First-principles data

hcp Re in P63/mmc, (11-20) surface, 4.1 Å film
functional: PBE
work function φ: 4.49 eV
expt.: work function 5.08 eV (single crystal, (11-20) face, clean surface, field emission)

scheelite-type BaWO4 in I41/a
functional: HSE06@PBE
calculated max. energy gap near EF: 6.417 eV
calculated energy gap between occupied and unoccupied states: 6.417 eV

face-centered cubic Pb, (001)-oriented surface, 7.4 Å slab
functional: PW91
work function φ: 3.81 eV
expt.: Pb (Fm-3m): work function 4.04 eV (approximate, photoelectric threshold)

Cr3TaCN3 in P3m1, no. 156
functional: r2SCAN
formation energy from the elements: -0.44 eV per atom

AuPS4 in I-4, no. 82, (100)-oriented surface, 6.6 Å slab
functional: r2SCAN
electron affinity: 5.21 eV

1T-TiSe2, Al dopant on a Ti site (Al_Ti), 1 of 9 replaced
functional: r2SCAN+rVV10
ΔE_sub: 1.98 eV

MnBi2Se2Te2 in R-3m, no. 166, sheet, 1 layer thick
functional: LDA (VWN)
maximum local spin moment: 4.200 Bohr magnetons

HfSSe in P3m1, no. 156, sheet, 1 layer thick
functional: LDA
cleaving energy: 0.27 J/m2

BiSbS2Br2 in Pmn2_1, no. 31
functional: PBE+D3(BJ)
avg. distance from Bi to its 5 NNs: 2.824 Å

BiSbSe3 in Cc, (010) surface, 11.2 Å film
functional: rSCAN
calculated E_gap: 1.12 eV

L10 FeNi in P4/mmm, no. 123, (110)-oriented surface, 7.0 Å slab
functional: PBE
D(E) averaged from about 0.2 eV below to about 0.2 eV above EF: 1.107 states/eV per atom
spin polarization around the Fermi energy: -66.25 %
maximum local spin moment: 2.943 Bohr magnetons

Sn3SSe5, neutral Se-site vacancy (V_Se) (site 1 of 5) in a sheet, 27-atom supercell, elemental reference states
functional: PBE
remark: doubtful: it includes the strain energy of another functional's geometry
formation enthalpy: 1.23 eV

ZrO2 in Pca21, N substituting for O (3-fold site), 12.5% N
functional: LDA
net spin magnetization integrated over the cell: 1 Bohr magnetons
maximum local spin moment: 0.587 Bohr magnetons

TiH2, (101) film, about 8 Å thick, with F for the outermost H
functional: revPBE
D(E) averaged from about 0.2 eV below to about 0.2 eV above EF: 0.519 states/eV per atom

CSi3 in P-4m2, no. 115, As dopant on a C site (As_C), x_As = 25%
functional: MS2
D(E) averaged from about 0.4 eV below to about 0.4 eV above EF: 0.146 states/eV per atom

CdMg2ZnO4 in Amm2, no. 38
functional: PBEsol
static dielectric constant ε0: 7.5

ZrTiPt2Si4 in Pm, no. 6
functional: rSCAN
D(E) averaged from about 0.4 eV below to about 0.4 eV above EF: 0.427 states/eV per atom

AlBNAs in Cm, no. 8
functional: PET-MAD-S 1.6 (machine-learned potential)
formation energy from the elements: -0.42 eV per atom

ordered AlP0.4As0.6 in R3m, no. 160, Pb dopant on an Al site (Pb_Al) (site 3 of 5), 1 of 15 replaced
functional: PBEsol+D3(BJ)
calculated max. energy gap near EF: 0.742 eV
calculated energy gap between occupied and unoccupied states: 0.000 eV

Fe3PdPt3Ni5 in Pmmm, no. 47, Cu dopant on a Ni site (Cu_Ni) (site 1 of 3), x_Cu = 20%
functional: PW91
D(E) averaged from about 0.4 eV below to about 0.4 eV above EF: 0.928 states/eV per atom
spin polarization around the Fermi energy: -51.22 %
net spin magnetization integrated over the cell: 12.89 Bohr magnetons
maximum local spin moment: 3.048 Bohr magnetons

In4CN3 in Pm-3m
functional: PBEsol
D(E) averaged from about 0.4 eV below to about 0.4 eV above EF: 0.322 states/eV per atom

AlSb, neutral Li in an interstitial position (Li_i), 32-atom simulation cell
functional: PBEsol
calculated max. energy gap near EF: 1.089 eV
calculated energy gap between occupied and unoccupied states: 0.000 eV
expt.: undoped AlSb (sphalerite, F-43m): band gap 1.6 eV (298 K)

bcc Au, (111)-oriented surface, 3.7 Å slab
functional: PBE
remark: doubtful: it includes the strain energy of another functional's geometry
surface energy γ: 0.91 J/m2
expt.: Au (Fm-3m): mean surface energy 1.4 J/m² (solid-vapor)

In4Ga2P3As3 in P1, no. 1
functional: HSE06
calculated max. energy gap near EF: 0.579 eV
calculated energy gap between occupied and unoccupied states: 0.579 eV